Computed values

Within DD-PBE0 on HSE06 geometries, a C_O-W_Hf pair in monoclinic hafnium(IV) oxide (charge -2, spin 1, on the O site with 4 Hf at a mean 2.20 Å, about C1 symmetry, nucleus: Hf with 6 O at 2.06 to 2.28 Å and 1 C at 2.17 Å, 3.24 Å from the atom with the most spin) (remark: hardly checked against measurements for such a metal; the isotropic part lacks core polarization) is found to have a ¹⁷⁷Hf Fermi contact hyperfine interaction of 17.5 MHz and a ¹⁷⁷Hf dipolar HFC A_dip (A∥ = A_iso + 2A_dip) of 0.74 MHz.
Within DFT-HSE06, C on O's site next to Y on Hf's site in HfZrO4 [Pc] (polar orthorhombic phase, Hf and Zr in alternate (001) planes, charge 0, spin 1/2, on the O site with 2 Hf and 2 Zr at a mean 2.19 Å, about C1 symmetry, nucleus: Hf with 6 O at 2.07 to 2.24 Å and 1 C at 2.41 Å, 2.41 Å from the atom with the most spin) (remark: this charge is never the stable one; the isotropic part lacks core polarization) is found to have a ¹⁷⁷Hf Fermi contact hyperfine interaction of 67.7 MHz and a ¹⁷⁷Hf dipolar HFC A_dip (A∥ = A_iso + 2A_dip) of 6.52 MHz.